Calculated properties

Task: estimate the r2SCAN meta-GGA result for an O atom (neighbours Zn at 1.83 Å (which has 3 O), Zn at 1.89 Å (5 O), Zn at 1.94 Å (4 O); 3.22 Å from the defect) at an O vacancy (charge +2; the missing O was bonded to 4 Zn; nearest metals Zn at 2.3 Å, Zn at 2.7 Å, Zn at 2.8 Å, Zn at 3.4 Å and Zn at 3.7 Å) in amorphous gallium zinc oxide with an atomic Ga:Zn ratio of 1:5 (remark: not checked against measurements; a learned potential made the glass; without the cell's charged background, about 0.2 eV higher per unit of positive charge; with the core hole its sign may differ).
Answer: ΔE_B(O 1s, initial state) with respect to the pristine-film O average -0.83 eV and O 1s binding energy shift without final-state effects, relative to the same atom in the absence of the defect -1.17 eV